transition-state theory on PBE0-D3(BJ) predicts that the gas-phase reaction AsH2(OEt) → AsH + EtOH (remark: not checked against measurements; the products need a change of spin) has a log10 of the high-pressure-limit rate constant in s⁻¹ at 200 °C of -9.3, a log10 of the high-pressure-limit rate constant in s⁻¹ at 300 °C of -5.3 and a log10 of the high-pressure-limit rate constant in s⁻¹ at 400 °C of -2.5.
HSE06-D3(BJ)//r2SCAN+rVV10 predicts that the reaction O-[C3H9Si]* + MoF6 → O-MoF5* + [C3H9Si]F at a full inhibitor layer of (dimethylamino)trimethylsilane (bound by SiMe3(NMe2) + H* → SiC3H9* + C2H7N; 2.8 per nm²), less one molecule per cell, on amorphous SiO2 with 4.1 OH per nm² (1.45 nm² cell) (remark: not checked against measurements; one patch of a glass that a learned potential made; the separated products may be too high; the slab has a lower form) has an E(separated products) − E(separated reactants) of -0.05 eV.
DLPNO-CCSD(T)/CBS//B3LYP-D4 plus ωB97M-V/SMD solvation gives the aqueous reaction H2O2 + H14Si9 (SMILES [SiH2]1[SiH]2[SiH2][SiH]3[SiH2][SiH]1[SiH2][SiH]3[SiH2]2) → H2O + H14OSi9 (SMILES O[Si]12[SiH2][SiH]3[SiH2][SiH]([SiH2][SiH]1[SiH2]3)[SiH2]2) (1 M undissociated species in pure water, implicit solvent only) (remark: checked against only a few measurements) a reaction free energy at 25 °C of -404.3 kJ/mol.
DFT-r2SCAN gives the fcc Cu(111) / D513 Pd2Al3(11-20) junction (bottom layer named first, 20:3 surface-cell coincidence, residual strain ≤ 1.1%, close-packed rows at 13° to those of the preceding crystal) (remark: an idealized interface) an electrons lost per unit area by the lower Cu (Bader analysis, negative if gained) of -3.0 e/nm² and an upper-Pd2Al3 net Bader charge per unit area of 3.0 e/nm².
ωB97M-V//ωB97X-D3(BJ) predicts that the gas-phase dissociative electron attachment e⁻ + Ir(C5Me5)(C2H4)2 → Ir(C2H4)2 + C5Me5⁻ (remark: not checked against measurements) has a 0 K thermochemical limit for the reaction of 2.63 eV.
ωB97M-V//ωB97X-D3(BJ) predicts that the post-reaction complex for the gas-phase ligand metathesis RhF6 + SiH2Cl2 → RhClF5 + SiH2ClF (on the quartet potential energy surface) (remark: not checked against measurements) has an enthalpy at 298 K with respect to the infinitely separated reactants of -184.9 kJ/mol.
PBE0-D3(BJ) predicts that the gas-phase reaction P(NH2)3 → P(NH2)2 + NH2 (remark: not checked against measurements) has a bond dissociation enthalpy (BDE) at 298 K of 334.7 kJ/mol and an entropy of reaction at 298 K and 1 bar of 173 J/(mol K).
DFT-r2SCAN predicts that an O atom (bonded to 2 In, 1 Ga and 1 Zn; 3.54 Å from the defect) at interstitial H (charge -1; as H on metal; nearest metals Ga at 1.7 Å, Zn at 1.7 Å, Zn at 2.8 Å, Ga at 3.1 Å and Zn at 3.2 Å) in amorphous InGaZnO4 (a-InGaZnO4) (remark: such values missed their lab check; a learned potential made the glass; usually not the lowest form at this charge) has a nuclear quadrupole coupling constant C_Q of ¹⁷O of 3.01 MHz and an asymmetry parameter of the nuclear quadrupole interaction of 0.79.
r2SCAN on r2SCAN+rVV10 geometries gives the reaction Si-N + HBr → Si-Br + H-N of one molecule with one Si-N bond in non-crystalline Si2N2O (one typical site, r(Si–N) = 1.78 Å, CN of attacked Si = 1 O + 3 N, CN of leaving N = 3 Si, θ(Si–N–Si) = 123°, 123° from the reacting bond) (remark: the same calculation in r2SCAN+rVV10 missed its lab check on reaction energies; a learned potential made the glass; the molecule splits at another bond first; the attacked bond doesn't fully break) an energy change on reaction, starting from the free gas and the gas-free glass (negative when favoured) of 2.32 eV.
r2SCAN+rVV10 gives the reaction Al(HCOO)3* → Al vacancy + Al(HCOO)3(g) at a top Al atom (originally bonded to 2 O and 2 F) on amorphous Al2O3 (7.2 F nm⁻²) (lateral cell area of 1.11 nm²) (remark: not checked against measurements; one patch of a glass that a learned potential made; the surface is metastable, as it has a lower form) an energy change on desorption of the etch product of 3.52 eV.
r2SCAN-D4//PBE0-D3(BJ) gives the gas-phase reaction Ti(vinyl)(NMe2)3 → TiH(NMe2)3 + C2H2 (remark: not checked against measurements) a ΔH(298 K) of reaction of 194.2 kJ/mol.
CCSD(T)//ωB97X-D3(BJ) gives the gas-phase reaction WOCl4 + HCOOH → WO(HCOO)Cl3 + HCl (remark: the same calculation in ωB97M-V missed its lab check on activation energies; its basis overbinds saddles with such heavy atoms, so the barrier is probably too low) a ΔH‡ (298 K, singlet path, vs. separated reactants) of -12.6 kJ/mol.
CCSD(T)//ωB97X-D3(BJ) predicts that the gas-phase ion-pair formation e⁻ + Ag(PF3) → Ag⁺ + PF3⁻ + e⁻ (remark: not checked against measurements) has a 0 K thermochemical limit for the reaction of 8.05 eV.
transition-state theory on rev-vdW-DF2//r2SCAN+rVV10 predicts that the reaction CH3O3S* + H2 → MeSO3H + H* at a full inhibitor layer of methanesulfonic acid (bound by MeSO3H → CH3SO3* + ½ H2; 5.4 per nm²) on bare Cu(111) (1.48 nm² cell, gas at 10 Pa) (remark: r2SCAN+rVV10 missed its lab check on layers' densities and losses; the loss may only thin the layer) has a log10 of the net turnover frequency in s⁻¹ at 150 °C, neglecting competing reactions of -5.5, a log10 of the net turnover frequency in s⁻¹ at 250 °C, neglecting competing reactions of -4.0, a log10 of the net turnover frequency in s⁻¹ at 350 °C, neglecting competing reactions of -3.0 and a log10 of the net turnover frequency in s⁻¹ at 450 °C, neglecting competing reactions of -2.3.
optB88-vdW//rev-vdW-DF2 predicts that the reaction 3 Ir(C2H4)2Cp(g) + 5 SiH3CH3(g) → Ir3Si5(s) + 3 CpH(g) + 17/2 C2H4(g) + 17/2 H2(g) (remark: this method missed its lab check, putting depositions too far uphill) has a ΔE_rxn (electronic) of -1.03 eV, a reaction Gibbs energy at 200 °C with all gaseous species at partial pressures of 1 bar of -9.18 eV, a reaction Gibbs energy at 300 °C with all gaseous species at partial pressures of 1 bar of -10.70 eV and a reaction Gibbs energy at 400 °C with all gaseous species at partial pressures of 1 bar of -12.21 eV.
DFT-r2SCAN gives vacancy-mediated silicon diffusion in hexagonal Ti2AlC (P63/mmc) (substituting for Al, as a complex with a vacant Al site) (remark: not checked against measurements) an impurity–vacancy binding energy (positive if attractive) of 0.13 eV.
rev-vdW-DF2 gives Mg in place of one Ru atom in the top plane of the Ru(0001) surface (remark: this method missed its lab check on pure metals) a ΔE_sub (Mg from Mg(s), Ru to Ru(s)) of -1.07 eV and a ΔE_seg (this site minus the equivalent site at 4.2 Å depth) of -1.73 eV.
r2SCAN+rVV10 gives polar orthorhombic (Pca21) Hf0.5Zr0.5O2 with N on 1.56% of the anion sites and F on 1.56% of the anion sites (fully relaxed, one Hf16Zr16O62NF special quasirandom structure (SQS), single-domain, x_1 along the long axis and x_3 along P, with P referenced to fluorite) (remark: not checked against measurements) a C11 of 396 GPa, a C22 of 403 GPa, a C33 of 396 GPa, a C23 of 133 GPa, a C13 of 116 GPa and a C12 of 153 GPa.
transition-state theory on HSE06-D3(BJ)//r2SCAN+rVV10 gives the reaction O-[C6H11]* + Hf(NMe2)4 → O-Hf(NMe2)3* + [C6H11]NMe2 (Hf(NMe2)4 = tetrakis(dimethylamido)hafnium) at a full inhibitor layer of 3-hexyne (bound by hexyne + H* → C6H11*; 2.5 per nm²), less one molecule per cell, on a-HfO2 (6.7 OH/nm²) (1.19 nm² surface unit cell, gas-phase pressure of 10 Pa) (remark: not checked against measurements; an unconfirmed saddle; one patch of a glass that a learned potential made; with estimated vibrations) a decadic logarithm of the rate coefficient in s⁻¹ for reaction out of the adsorbed state at 250 °C of -5.9.
ωB97M-V/SMD//B3LYP-D4 predicts that the third intermediate in the aqueous cleavage of the Si-Si bond of SiF-Si under the dimer of a nine-atom cage cut from Si(100) and capped with H (a cluster model of silicon) by HF2⁻ (3 further explicit waters, etchant at 1 mol/L, associative path; at this point: with the bond broken and a new group on the center) has an IAO partial charge of the central Si of 1.23 e and a leaving-silicon IAO charge of -0.32 e.
RPBE//r2SCAN+rVV10 predicts that the etch step F2(g) → F (on a further Si) + F (on its neighbour Ge and a further Si), with the surface's Ge-Si parted (the first reaction of F2 near the Si-Ge back bond of (*Ge)(*Si)SiF2; once the site has reacted with 1 F2; Ge in place of one of the site's Si neighbours) on Si(100) 2×1 with both atoms of every dimer bearing one F (lateral cell area of 1.18 nm²) (remark: r2SCAN+rVV10 missed its lab check on barriers; another bond may react more easily; the saddle may be that of another motion) has an activation energy from the adsorbed state of 0.06 eV, a saddle-point energy relative to the separated reactants of 0.24 eV, an E_a,rev of 5.01 eV and an effective activation energy E_a,eff (largest uphill climb from any state to a later one) of 0.24 eV.
LAK on r2SCAN geometries predicts that an O atom (bonded to 2 In and 2 Ga; 3.16 Å from the defect) at an O vacancy (charge +2; the missing O was bonded to 2 In, 1 Ga and 1 Zn; nearest metals In at 2.1 Å, Zn at 2.4 Å, Ga at 2.4 Å, In at 2.7 Å and In at 3.5 Å) in amorphous In-Ga-Zn-O (In:Ga:Zn = 2:1:1) (remark: such values missed their lab check; a learned potential made the glass; the structure isn't a minimum in HSE06) has a nuclear quadrupole coupling constant C_Q of ¹⁷O of 2.56 MHz.
HSE06 on r2SCAN geometries gives an O atom (neighbours Ga at 1.85 Å (which has 3 O), Zn at 1.97 Å (4 O), Zn at 2.03 Å (4 O), Zn at 2.20 Å (5 O); 2.97 Å from the defect) at an O vacancy (charge +1; the missing O was bonded to 1 Ga and 3 Zn; nearest metals Ga at 1.5 Å, Zn at 1.9 Å, Zn at 2.2 Å, Zn at 2.3 Å and Zn at 3.4 Å) in amorphous oxide of Ga and Zn in the atomic ratio 1:5 (remark: not checked against measurements; a learned potential made the glass; this form is never the stable one in HSE06) an oxygen-17 isotropic hyperfine coupling (HFC) of -23.3 MHz, a principal value of A(¹⁷O) with the smallest magnitude of -8.7 MHz, a ¹⁷O hyperfine principal value (intermediate in magnitude) of -8.8 MHz and a ¹⁷O hyperfine tensor eigenvalue of greatest magnitude of -52.4 MHz.
HISS gives hydrogen interstitial near the heterointerface of an amorphous ZrO2 film on amorphous Al2O3 (z = 3.3 Å into a-ZrO2 (z = 0 at interface 1), nearest bonded atoms 1 O at q = +1 and 2 Zr at q = -1) (remark: one site in one model; the same calculation in HSE06 missed its lab check) an effective U for charge state 0 of -3.98 eV.